First-principles data

Compound, Symmetry, Case, Functional, Remark, Result
KMnAlF6, Imma, -, PBE+U, -, total magnetic moment per atom 0.00 μB/atom
ε-InSe, -, "+2% biaxial strain parallel to (0001), zero out-of-plane strain", PBE+D3(BJ), -, nearest-neighbor distance averaged over all atoms 2.677 Å; shortest bond length from Se to its first coordination sphere 2.677 Å; maximum first-shell bond length around selenium 2.677 Å
NbTiC2, "P4/mmm, no. 123", -, DFT-PBE, -, D(E) averaged from about 0.2 eV below to about 0.2 eV above E_F 0.316 states/eV per atom; ⟨v_F⟩ 6.321 10⁵ m/s
B20 NiSi, P213, +2% biaxial strain in the (001) plane, DFT-PBE, doubtful, maximum first-shell bond length around silicon 2.498 Å